Calculated properties

Compound	Theory	Remark	Thermochemical threshold energy at 0 K [eV]
electron-impact cracking of ZrF<sub>4</sub>(AsH<sub>3</sub>) gas to ZrF<sub>4</sub>⁺ + AsH<sub>3</sub> + 2e⁻	ωB97M-V//ωB97X-D3(BJ)	not checked against measurements	14.09
the gas-phase ion-pair formation e⁻ + AlH2(NCO) → AlH2⁺ + NCO⁻ + e⁻	B2GP-PLYP-D3(BJ)//ωB97X-D3(BJ)	not checked against measurements	8.90